Simulation summary

* YAgSn, thin film exposing the (10-10) face, with a thickness of about 8 Å: PBEsol electronic density of states near the Fermi level (within about 0.2 eV) 0.624 states/eV per atom
* tetragonal ZrPdIn2 (110) [P4/mmm], film thickness 4.5 Å: MVS electronic density of states near the Fermi level (within about 0.2 eV) 0.904 states/eV per atom
* YbNi2Si2 [I4/mmm], (100) surface, 7.8 Å film: optB86b-vdW (remark: doubtful) electronic density of states near the Fermi level (within about 0.2 eV) 0.501 states/eV per atom
* rhombohedral Sc4Au3Sn (10-10) [R-3m], film thickness 4.2 Å: HSE06 electronic density of states near the Fermi level (within about 0.2 eV) 0.737 states/eV per atom
* tetragonal Mg2Zn2Al (100) [P4/mbm], film thickness 16.5 Å: LDA electronic density of states near the Fermi level (within about 0.2 eV) 0.433 states/eV per atom
* trigonal RuNi (11-20) [P3m1], film thickness 7.9 Å: r2SCAN electronic density of states near the Fermi level (within about 0.2 eV) 1.580 states/eV per atom
* tetragonal FeSn4 [P4/mcc]: HSE06 (remark: doubtful) electronic density of states near the Fermi level (within about 0.2 eV) 0.136 states/eV per atom
* Cr3Co, thin film exposing the (001) face, film thickness ~8 Å, {110}-oriented with respect to the parent cubic axes, Ni in place of the outermost Co: PBEsol (remark: doubtful) electronic density of states near the Fermi level (within about 0.2 eV) 1.166 states/eV per atom, spin polarization ratio near the Fermi energy 32.89 %, largest on-site spin moment 1.703 μ_B
* tetragonal Co5Ga4Al (110) [P4/mmm], film thickness 6.0 Å: LDA electronic density of states near the Fermi level (within about 0.2 eV) 0.937 states/eV per atom
* rhombohedral Cu3Si2 (10-11) [R-3m], film thickness 4.6 Å: vdW-DF-C09 (remark: doubtful) electronic density of states near the Fermi level (within about 0.2 eV) 0.305 states/eV per atom
* tetragonal Ru2Al3 (101) [I4/mmm], film thickness 9.0 Å: PBEsol electronic density of states near the Fermi level (within about 0.2 eV) 0.444 states/eV per atom
* tetragonal MgTaIr2 (110) [P4/mmm], film thickness 8.5 Å: PBEsol electronic density of states near the Fermi level (within about 0.2 eV) 0.653 states/eV per atom